According to r²SCAN, an O atom (bonded to 3 In and 1 Zn; 2.69 Å from the defect) at an O vacancy (charge 0; the missing O was bonded to 3 In and 1 Ga; nearest metals In at 1.7 Å, Ga at 1.8 Å, In at 2.4 Å, In at 2.6 Å and Zn at 3.3 Å) in a-InGaZnO4 (low density, 5.53 g/cc) (remark: such values missed their lab check; a learned potential made the glass; the sign means little, as η is near 1) has an oxygen-17 quadrupolar coupling C_Q of -2.53 MHz and an electric field gradient asymmetry parameter of 0.92.